With r²SCAN+rVV10, we obtain for a Cl atom (in ClH2Si; bonded to Si, and to Zn of the surface) of reacted SiH2Cl2 (split into ClH2Si (on O and Zn) and Cl (on Ga)) on bare amorphous InGaZnO4 (coverage 0.86 per nm²) (remark: one small patch, and a learned potential made the glass; other products may be lower) a Cl-Si bond distance of 2.18 angstrom, a Cl(adsorbate)-Zn(surface) bond distance of 2.48 angstrom and a z − z(top heavy atom of the adsorbate-free surface) of 0.6 angstrom.
With r²SCAN+rVV10, we obtain for a Cl atom (bonded to Si of the surface) of reacted ClF3 (split into Cl (on Si) and 3 × F (on Si)) on H-covered Si(100)-p(2×1) with all dimers doubly occupied (one H per dimer Si) (adsorbed at an areal density of 0.85/nm²) (remark: other products may be lower) a Cl(adsorbate)-Si(surface) bond distance of 2.06 angstrom and a z − z(top heavy atom of the adsorbate-free surface) of 1.8 angstrom.
With r²SCAN+rVV10, we obtain for a Cl atom (in Cl3Si; bonded to Si; one of 3 alike) of reacted SiCl4 (split into Cl3Si (on O) and Cl (on Si)) on amorphous SiO2 surface with Si-CH3 species at an areal density of 4.1 nm⁻² (adsorbed at an areal density of 0.69/nm²) (remark: one small patch, and a learned potential made the glass; other products may be lower) a Cl-Si bond distance of 2.04 angstrom and a z − z(top heavy atom of the adsorbate-free surface) of -1.0 angstrom.
With r²SCAN+rVV10, we obtain for a Cl atom (bonded to Si; accepting an H bond from O; one of 2 alike) of intact adsorbed Si(nPr)Cl3 on Al2O3 (amorphous, 7.2 surface OH per nm²) (adsorbed at an areal density of 0.90/nm²) (remark: one small patch, and a learned potential made the glass; the surface is metastable, as it has a lower form; at best metastable, as a reacted form is lower; a bond of the surface opens) a Cl-Si bond distance of 2.37 angstrom, a H···A distance as acceptor A in O–H···A of 2.21 angstrom and a z − z(top heavy atom of the adsorbate-free surface) of -0.9 angstrom.
Calculations on a Cl atom (in Cl2Si; bonded to Si, and to Ir of the surface) of reacted Si2Cl6 (split into Cl2Si (on Ir and O), Cl3OSi (with O from the slab, on Ir) and Cl (on Ir)) on Ir(111), with a quarter layer of O in fcc hollows (2×2) (coverage 0.98 per nm²) with r²SCAN+rVV10 (remark: other products may be lower) yield a Cl-Si bond distance of 2.20 angstrom, a Cl(adsorbate)-Ir(surface) bond distance of 2.45 angstrom and a z − z(top heavy atom of the adsorbate-free surface) of 1.2 angstrom.
With r²SCAN+rVV10, we obtain for a Cl atom (bonded to Si of the surface) of reacted BCl3 (split into BCl2 (on N and Si) and Cl (on Si)) on bare β-Si3N4(0001) (coverage 0.67 per nm²) (remark: the surface is metastable, as it has a lower form; other products may be lower) a Cl(adsorbate)-Si(surface) bond distance of 2.03 angstrom and a z − z(top heavy atom of the adsorbate-free surface) of 1.6 angstrom.
Calculations on a Cl atom (bonded to Si and Co of the surface) of adsorbed atomic Cl on bare CoSi2(111) slab whose topmost trilayer is Si–Co–Si (adsorbed at an areal density of 0.91/nm²) with r²SCAN+rVV10 yield a Cl(adsorbate)-Si(surface) bond distance of 2.16 angstrom, a Cl(adsorbate)-Co(surface) bond distance of 2.39 angstrom and a z − z(top heavy atom of the adsorbate-free surface) of 1.7 angstrom.
Calculations on a Cl atom (bonded to Si; one of 3 alike) of intact adsorbed Si2Cl6 on OH-terminated m-HfO2(-111) (terminal OH: 2.3 nm⁻², bridging OH: 2.3 nm⁻²) (adsorbed at an areal density of 0.76/nm²) with r²SCAN+rVV10 (remark: partly dissociated, with a bond stretched by over 18%; at best metastable, as a reacted form is lower) yield a Cl-Si bond distance of 2.04 angstrom and a z − z(top heavy atom of the adsorbate-free surface) of 3.7 angstrom.